AlMoN2 in P-3m1 by vdW-DF-C09 -> E_form -1.12 eV per atom
HfZrO4 in P4/mmm by r2SCAN -> calculated smallest direct gap 3.903 eV
MnP-type VAs, under biaxial strain of +3% in the (010) plane by MACE-MPA-0 (machine-learned potential) -> E_strain 20.77 meV per atom, average of the two in-plane principal stresses (tension taken as positive) 6.827 GPa
CuAu-ordered AlGaN2 in P-4m2 by GW (G0W0@PBE) -> calculated band gap 3.82 eV
Mg2NCl in R-3m, +4.5% shear strain between [11-20] and [1-100] by LDA -> calculated smallest direct gap 2.247 eV
Cd4HgZnS6 in Cm, pressurized to 1 GPa by PBE -> electron effective mass m* 0.10 mₑ
In3AlGa2N6 in P31m, under uniaxial strain of +1.5% in the [0001] direction by mBJ -> calculated smallest direct gap 1.505 eV
Sr3Fe8B6 in Fmmm by PBE -> V/N 12.4 A^3/atom